Simulation summary

Crystal  Space group  System  Theory  Remark  Surface energy [J/m²]  lab value
delta′-dititanium nitride(110) surface  -  5.9 Å thick film  vdW-DF-cx  doubtful: it includes the strain energy of another functional's geometry  3.08  -
PtAs2  C2/m  (001) surface, 5.5 Å film  DFT (PBEsol)  -  0.41  -
InScZnO4(11-20) surface  R3m  5.1 Å thick film  PET-MAD-S 1.6 (machine-learned potential)  -  1.32  -
GaAlN2  P3m1  (11-20) surface, 6.3 Å film  DFT (PBEsol)  -  2.11  -
γ-copper(I) bromide(110) surface  -  4.0 Å thick film  DFT-LDA  -  0.31  -
2H-copper gallium oxide(10-10) surface  P6_3/mmc  10.2 Å thick film  DFT-LDA  -  0.97  -
titanium monosilicide(010) surface  Cmmm  12.6 Å thick film  PET-OMat-S (machine-learned potential)  -  1.03  -
CoFe(110) surface  Pm-3m  11.9 Å thick film  DFT (PBEsol)  -  2.61  -
LiFeP(100) surface  P4/nmm  5.5 Å thick film  PET-OMat-S (machine-learned potential)  -  1.51  -
stishovite (silica)  -  (100) surface plane, 4.2 Å thick film  DFT (PBEsol)  -  1.25  SiO2 (phase not stated): mean surface energy 0.2577 J/m² (powder, filler surface in air, sum of dispersion and polar components, gravimetric wetting measurement)
palladium(111) surface  -  8.9 Å thick film  MEAM (force field)  -  1.43  Pd (fcc, Fm-3m): mean surface energy 2.1 J/m²
Si2CGe(110) surface  I-42d  7.0 Å thick film  rev-vdW-DF2  doubtful: it includes the strain energy of another functional's geometry  1.65  -
cesium calcium bromide(10-10) surface  P6_3/mmc  20.0 Å thick film  DFT (PBEsol)  -  0.07  -
sodium bismuth sulfide(11-20) surface  R-3m  4.0 Å thick film  PBE+D3(BJ)  doubtful: it includes the strain energy of another functional's geometry  0.56  -
IrCu5(100) surface  C2/m  18.8 Å thick film  DFT (r2SCAN)  -  1.72  -
PdAg2(001) surface  Immm  17.3 Å thick film  revPBE  doubtful: it includes the strain energy of another functional's geometry  0.81  -
Sr2HfSnO6(100) surface  I4/m  8.5 Å thick film  revPBE  doubtful: it includes the strain energy of another functional's geometry  1.09  -
BaCuF4(010) surface  Cmc2_1  21.4 Å thick film  SevenNet-0 (machine-learned potential)  -  0.27  -
wurtzite indium antimonide(11-20) surface  P6_3mc  9.2 Å thick film  WC  doubtful: it includes the strain energy of another functional's geometry  0.40  -
titanium orthosilicate(100) surface  Cmmm  12.5 Å thick film  rigid-ion Morse (force field)  -  1.93  -
Li2NbBiO6  R-3  (11-20) surface, 5.2 Å film  BLYP  doubtful: it includes the strain energy of another functional's geometry  0.63  -
CoPtGeSi(100) surface  P2_1  8.9 Å thick film  DFT-LDA  doubtful: it includes the strain energy of another functional's geometry  0.84  -
Cs2PdI6  I4/mmm  (100) surface, 17.7 Å film  DFT (r2SCAN)  -  0.13  -
C14 Laves phase KAu2(10-10) surface  -  5.0 Å thick film  CHGNet 0.3.0 (machine-learned potential)  -  0.14  -
zinc-blende indium bismuthide(110) surface  -  9.7 Å thick film  DFT (r2SCAN)  doubtful: it includes the strain energy of another functional's geometry  0.32  -
PbSbS2Br(100) surface  C2/m  13.7 Å thick film  MACE-MPA-0+D3(BJ) (machine-learned potential)  -  0.38  -
titanium nitride(001) surface  -  18.9 Å thick film  DFT (PBE)  doubtful: it includes the strain energy of another functional's geometry  1.29  -
Zr3NbC4  R-3m  (11-20) surface, 6.6 Å film  PET-MAD-S 1.6 (machine-learned potential)  -  3.33  -
aluminum tantalate(110) surface  I4_1md  6.9 Å thick film  vdW-DF-C09  doubtful: it includes the strain energy of another functional's geometry  1.64  -
MoAlSi  P3212  (0001) surface, 6.6 Å film  DFT (PBEsol)  -  2.32  -
CdMnTe2  P-3m1  (11-20) surface, 8.1 Å film  MACE-MPA-0 (machine-learned potential)  -  0.05  -
InGaAl3As5  R3m  (11-20) surface, 8.2 Å film  DFT (PBE)  -  0.57  -